First-principles data

| formula | space group | functional | result |
|---|---|---|---|
| SrPd5Sb3 | Cmcm | r2SCAN | density 8.55 g cm⁻³; decomposition energy (negative if stable) 17 meV per atom; cohesive energy of the solid 3.97 eV atom⁻¹; total DOS at the Fermi energy 0.40 per eV per atom |
| BiOsO<sub>4</sub> (bismuth osmium oxide) | C2/c | r2SCAN+rVV10 | density 10.34 g cm⁻³; decomposition energy (negative if stable) -22 meV per atom; cohesive energy of the solid 5.05 eV atom⁻¹ |